[r2SCAN] ZrNiPdAl (P-3m1): Drude plasma energy ħΩ_p = 4.23 eV, rms Fermi velocity ⟨v_F²⟩^(1/2) = 4.14 ×10⁵ m/s, interconnect figure of merit ρλ = 12.2 ×10⁻¹⁶ Ω m², lowest free-carrier plasma energy = 3.38 eV, maximum plasma frequency = 4.59 eV, ρ × λ (best axis) = 10.7 ×10⁻¹⁶ Ω m²
[r2SCAN] LaCuP2 (Fmm2): Drude plasma energy ħΩ_p = 3.20 eV, rms Fermi velocity ⟨v_F²⟩^(1/2) = 6.28 ×10⁵ m/s, interconnect figure of merit ρλ = 32.5 ×10⁻¹⁶ Ω m², lowest free-carrier plasma energy = 0.97 eV, maximum plasma frequency = 4.96 eV, ρ × λ (best axis) = 14.6 ×10⁻¹⁶ Ω m²
[r2SCAN] DyNi2B2C (I4/mmm): Drude plasma energy ħΩ_p = 4.77 eV, rms Fermi velocity ⟨v_F²⟩^(1/2) = 4.09 ×10⁵ m/s, interconnect figure of merit ρλ = 10.0 ×10⁻¹⁶ Ω m², lowest free-carrier plasma energy = 4.31 eV, maximum plasma frequency = 4.99 eV, ρ × λ (best axis) = 9.22 ×10⁻¹⁶ Ω m²
[r2SCAN] Sc4S3 (Cmmm): Drude plasma energy ħΩ_p = 2.87 eV, rms Fermi velocity ⟨v_F²⟩^(1/2) = 3.51 ×10⁵ m/s, interconnect figure of merit ρλ = 23.0 ×10⁻¹⁶ Ω m², lowest free-carrier plasma energy = 2.56 eV, maximum plasma frequency = 3.22 eV, ρ × λ (best axis) = 19.8 ×10⁻¹⁶ Ω m²
[r2SCAN] WFeRh2 (I4/mmm): Drude plasma energy ħΩ_p = 5.82 eV, rms Fermi velocity ⟨v_F²⟩^(1/2) = 5.55 ×10⁵ m/s, interconnect figure of merit ρλ = 8.75 ×10⁻¹⁶ Ω m², lowest free-carrier plasma energy = 5.76 eV, maximum plasma frequency = 5.94 eV, ρ × λ (best axis) = 8.66 ×10⁻¹⁶ Ω m²
[r2SCAN] TaPdPt3 (C2/c): Drude plasma energy ħΩ_p = 3.55 eV, rms Fermi velocity ⟨v_F²⟩^(1/2) = 3.32 ×10⁵ m/s, interconnect figure of merit ρλ = 14.6 ×10⁻¹⁶ Ω m², lowest free-carrier plasma energy = 2.84 eV, maximum plasma frequency = 4.18 eV, ρ × λ (best axis) = 11.6 ×10⁻¹⁶ Ω m²
[r2SCAN+rVV10] PdVSe4 (C2/m): Drude plasma energy ħΩ_p = 2.04 eV, rms Fermi velocity ⟨v_F²⟩^(1/2) = 2.99 ×10⁵ m/s, interconnect figure of merit ρλ = 37.9 ×10⁻¹⁶ Ω m², lowest free-carrier plasma energy = 1.38 eV, maximum plasma frequency = 2.45 eV, ρ × λ (best axis) = 25.3 ×10⁻¹⁶ Ω m²
[r2SCAN] RuRh2 (I4/mmm): Drude plasma energy ħΩ_p = 8.47 eV, rms Fermi velocity ⟨v_F²⟩^(1/2) = 6.39 ×10⁵ m/s, interconnect figure of merit ρλ = 4.62 ×10⁻¹⁶ Ω m², lowest free-carrier plasma energy = 7.13 eV, maximum plasma frequency = 9.06 eV, ρ × λ (best axis) = 3.97 ×10⁻¹⁶ Ω m²